According to r2SCAN, Na$_{2}$Rh$_{2}$GeSe$_{6}$ in C2/m has a distance to the next valence band of 0.00 eV.
According to r²SCAN+rVV10, Sr$_{2}$PbSe$_{3}$ in Immm has a distance to the next valence band of 0.65 eV.
At the r2SCAN level, CaLaMgTaO$_{6}$ in Pc shows a distance to the next valence band of 0.00 eV.
According to r²SCAN+rVV10, RbAuThSe$_{3}$ in Cmcm has a distance to the next valence band of 0.25 eV.
According to r²SCAN+rVV10, Cs$_{2}$MgCdBr$_{6}$ in R$\bar{3}$m has a distance to the next valence band of 0.01 eV.
At the r²SCAN+rVV10 level, KLa$_{5}$C$_{2}$Cl$_{10}$ in P2$_{1}$/c shows a distance to the next valence band of 0.00 eV.
At the r²SCAN+rVV10 level, Ca3Y2UAs6 in C2/m shows a distance to the next valence band of 0.00 eV.
According to r²SCAN+rVV10, FrAgAu$_{2}$S$_{2}$ in C2/m has a distance to the next valence band of 0.62 eV.